## MgZnO2 (Pmc21), Pt on Mg's site, an ordered alloy
r2SCAN with HSE06 band edges results
no-phonon line energy for hole trapping by the defect in charge state 0: 2.14 eV
lattice relaxation energy for hole capture by the 0 charge state: 0.95 eV
mean energy of the phonons coupled to hole capture by a centre of charge 0: 42 meV
crossing-point barrier for nonradiative multiphonon hole capture by the center in charge state 0: 0.37 eV
300 K emission peak width (FWHM) for capture of a VBM hole by the 0 charge state: 0.57 eV